Formula & Symmetry & Method & Phonon mean-free-path at a normalised accumulated thermal conductivity of 0.5 at 300 K (Peierls–Boltzmann equation, HSE06) [nm] & Relative contribution of four-phonon processes to the scattering of heat-carrying modes at 300 K, from the Boltzmann transport equation with HSE06 [%] \\
\hline
Gd3GaO6 & Cmc21 & HSE06 & 48.8 & 6.9 \\
tetragonal MgNi3O4 & #139 & HSE06 & 634.8 & 7.2 \\
rhombohedral Eu2BN2Br & #166 & HSE06 & 20.7 & 26.6 \\
tetragonal Sr2Mn2OSe2F2 & #139 & HSE06 & 3.9 & 19.7 \\
SrCrF4 & I4/mcm & HSE06 & 25.7 & 12.4 \\
rhombohedral NiGeO3 & #148 & HSE06 & 66.5 & 3.3 \\
tetragonal LaSeS & #100 & HSE06 & 30.0 & 5.0 \\